Calculated properties

the reaction Ir(MeCp)(chd)* + O* → Ir(cyclo[C(CH2)CHCHCHCH])(chd)* + OH* on Ir(211) (chd: 1,3-cyclohexadiene) was studied in harmonic transition-state theory on optB88-vdW//rev-vdW-DF2 (remark: the same calculation in rev-vdW-DF2 missed its lab check on barriers; a pose with a barely broken bond is lower), where its log10 of the site-normalized backward rate constant in s⁻¹ at unit coverages, 300 °C equals -12.3.